r²SCAN run on Zn5CuLa6 (space group Immm) finished: copper electric field gradient (Vzz) = 0.85 ×10²¹ V/m², asymmetry parameter η of the Cu EFG tensor = 0.22, abs(CQ) for Cu = 4.52 MHz, highest NQR transition frequency for Cu = 2.28 MHz
r2SCAN+rVV10 run on Y5SbS5 (space group C2/m) finished: ε2 at 0.5 eV excluding the intraband (Drude) term = 8.5, ε2 at 0.75 eV excluding the intraband (Drude) term = 7.9, ε2 at 1 eV excluding the intraband (Drude) term = 3.5, ε2 at 1.25 eV excluding the intraband (Drude) term = 2.8, ε2 at 1.5 eV excluding the intraband (Drude) term = 1.6, ε2 at 2 eV excluding the intraband (Drude) term = 0.73
r2SCAN with spin–orbit coupling run on CeNa2Br6 (space group R-3) finished: spin-splitting energy ΔE (VB) = 0.00 meV, VB spin-splitting coefficient α = 0.00 eV Å, conduction band spin-splitting energy = 0.00 meV, coefficient α of the linear-in-k spin splitting in the conduction band = 0.00 eV Å
r2SCAN+rVV10 run on MnLa2RaS5 (space group I4/mcm) finished: magnetic moment = 0.0 μB/atom
r²SCAN run on In2CuSc3 (space group P4/mmm) finished: magnetic moment = 0.0 μB/atom
r²SCAN run on AlSc3 (space group Immm) finished: ε2 at 0.5 eV excluding the intraband (Drude) term = 45, ε2 at 0.75 eV excluding the intraband (Drude) term = 35, ε2 at 1 eV excluding the intraband (Drude) term = 30, ε2 at 1.25 eV excluding the intraband (Drude) term = 22, ε2 at 1.5 eV excluding the intraband (Drude) term = 20, ε2 at 2 eV excluding the intraband (Drude) term = 21
r²SCAN run on Cu2Na2Si4O11 (space group P-1) finished: conduction-band effective mass along b = 2.6 mₑ
r2SCAN+rVV10 run on Pb2CuUSe5 (space group Cmc21) finished: copper electric field gradient (Vzz) = 3.39 ×10²¹ V/m², asymmetry parameter η of the Cu EFG tensor = 0.97, abs(CQ) for Cu = 18.0 MHz, highest NQR transition frequency for Cu = 10.3 MHz
r²SCAN run on orthorhombic MnNiGe (space group Pnma) finished: number of electrons in occupied 4p states per Ge atom = 3.4, Ge 4p-band center vs. EF (occupied states) = -4.17 eV
r²SCAN run on Ni2AsTe (space group P-6m2) finished: heat of formation = -0.2 eV atom⁻¹
r²SCAN run on RaAmP2O8 (space group C2/c) finished: hull distance = 0.0 meV/atom, cohesive energy of the solid = 5.66 eV atom⁻¹, ρ = 6.84 g/cm3, heat of formation with spin-orbit effects included = -2.919 eV atom⁻¹
r2SCAN+U+rVV10 run on In2MnMgBr6 (space group P-1) finished: energy separation to the next valence band of the same spin = 0.00 eV
r2SCAN+U run on Ru4Cu3NaO12 (space group Im-3) finished: magnetic moment on the copper atom = -0.54 μ_B, magnetic moment on the ruthenium atom = 1.12 μ_B, magnetic moment on the oxygen atom = 0.13 μ_B
r²SCAN run on Na15Pb4 (space group I-43d) finished: electronic DOS at the Fermi energy = 0.45 per eV per atom
r2SCAN+rVV10 run on Sn3Te (space group P4/mmm) finished: CIE 1976 lightness = 91, redness (a*) = 0.00, b* = -1, CIELAB chroma = 1
r²SCAN run on Ti4AsN2 (space group Cmcm) finished: shortest Ti–N bond length = 2.05 Å, shortest Ti–As bond length = 2.52 Å